Calculated properties

Calculations on a neutral Zn vacancy (site 4 of 5) in Cd5Zn5S8Se2 (space group Cm) (40-atom cell) with DSH (remark: doubtful: the moment doesn't fit the electron count, so bands are partly filled on this k-mesh) yield a calculated largest energy gap near the Fermi level of 1.852 eV, a calculated energy separation between the highest filled and lowest empty states of 0.000 eV, a total magnetic moment per cell of 0.992 μ_B and a maximum local spin moment of 0.321 μ_B.

With r2SCAN, we obtain for a neutral Zn vacancy (site 3 of 4) in Mg3IrZn8 (space group Cm) (36-atom cell) (remark: doubtful: a label or description may not fit the structure that was computed) a mean density of states in a window of roughly ±0.4 eV centred on E_F of 0.232 states/eV per atom.

With HSE12s, we obtain for a neutral palladium vacancy defect (site 1 of 2) in In1 Nb12 Pd3 (space group #47) (simulation box of 32 atoms) a mean density of states in a window of roughly ±0.4 eV centred on E_F of 0.886 states/eV per atom.

With HSEsol, we obtain for the Hf1 Pd5 Sc4(101) surface (space group #123) (12.8 Å thick) a vacuum work function of 3.74 eV.

With r2SCAN+rVV10, we obtain for the Ir1 Ni1 Y2(010) surface (space group #11) (4.1 Å thick) a calculated electronic band gap of 0.00 eV.

With HSE12+SOC, we obtain for the Ba2 F6 Mg1(10-10) surface (space group #164) (14.9 Å thick) a calculated min. direct gap of 7.287 eV.

Calculations on Au4Al3 (space group I4/mmm) with r2SCAN yield a lattice parameter a of 3.471 Å, a cell length c of 19.12 Å, a volumetric mass density of 12.53 g/cc, a mean nearest-neighbour (NN) spacing of 2.629 Å and a separation of the closest pair of atoms of 2.594 Å.

With HSE06, we obtain for the CaF2-type platinum dialuminide(311) surface (7.1 Å thick) a calculated electronic band gap of 0.00 eV. Experiment gives bulk PtAl2 (Fm-3m) a band gap of 0 eV (a metal, no gap).

Calculations on Cr4 Mo3 (space group #139) with v2-sregTM yield a mean density of states in a window of roughly ±0.2 eV centred on E_F of 0.713 states/eV per atom.

With HSE06, we obtain for Sr substituting for Ba (10-fold site) in Ba3VO5 (space group I4/mcm) (1 in 12) (remark: doubtful: it includes the strain energy of another functional's geometry) a ΔE_sub of 0.44 eV.

With PBEsol, we obtain for a neutral magnesium vacancy defect in F6 Mg2 Pb1 (space group #162) (27-atom host supercell, chemical potentials taken from the elemental phases) a ΔE_f of 10.18 eV.

Calculations on Rh substituting for Co in L12 TiCo3 (space group Pm-3m) (1 in 24) with PBEsol yield a ΔE_sub of -0.35 eV.

Calculations on a two-dimensional crystal of S7 Se3 Sn3 Zr2 (space group #8) (layer count 1) with r2SCAN+D3(BJ) yield an electron affinity χ of 5.32 eV.

Calculations on the Pd2 Ti1 Zn3(110) surface (space group #99) (9.0 Å thick) with LDA yield a magnetic moment of 0.00 μB per atom.

With PBEsol, we obtain for N3 Sc2 Y1 (space group #129) an elastic modulus C44 of 145.8 GPa, a polycrystalline Poisson's ratio ν (Hill average) of 0.196, a v_L (polycrystal) of 8.788 km s⁻¹, a transverse acoustic velocity v_T in polycrystalline form of 5.402 km s⁻¹ and a θ_D^el of 768.6 K.

Calculations on the (010) surface of Zr2N2O (space group C2/m) (8.5 Å film) with r2SCAN yield an electron affinity χ of 2.93 eV.

Calculations on the (0001) surface of Rh2Au3Zn4 (space group P-3m1) (8.2 Å film) with HSE06 yield a mean density of states in a window of roughly ±0.2 eV centred on E_F of 0.386 states/eV per atom.

With r2SCAN, we obtain for the (010) surface of KNaZnO2 (space group C2/c) (9.6 Å film) a surface energy per unit area of 0.75 J m⁻².

Calculations on a neutral O interstitial in SrCu2B2O6 (space group I4/mcm) (44-atom cell) with HISS (remark: not the ground state; doubtful: the moment doesn't fit the electron count, so bands are partly filled on this k-mesh) yield a calculated largest energy gap near the Fermi level of 1.681 eV, a calculated energy separation between the highest filled and lowest empty states of 0.000 eV, a total magnetic moment per cell of 7 μ_B and a maximum local spin moment of 0.805 μ_B.

Calculations on the (110) surface of YPd2Ga (space group Pnma) (7.6 Å film) with HISS (remark: doubtful: it includes the strain energy of another functional's geometry) yield a surface energy per unit area of 1.32 J m⁻².

Calculations on Cl substituting for I (site 2 of 2) in InSnI3 (space group Cmcm) (1 in 18) with HSE06 yield a calculated largest energy gap near the Fermi level of 2.289 eV and a calculated energy separation between the highest filled and lowest empty states of 2.289 eV.

With r2SCAN, we obtain for boron incorporated on the germanium sublattice (site 2 of 2) in ordered Sn0.25Ge0.75O2 (space group #5) (site fraction 1/6) a total magnetic moment per cell of 1 μ_B and a maximum local spin moment of 0.301 μ_B.

Calculations on the (110) surface of Sc5Zn4Al (space group P4/mmm) (9.3 Å film) with r2SCAN yield a surface energy per unit area of 1.47 J m⁻².

With mBEEF, we obtain for the B2 C2 Mg1(001) surface (space group #58) (6.9 Å thick) a calculated min. direct gap of 1.737 eV.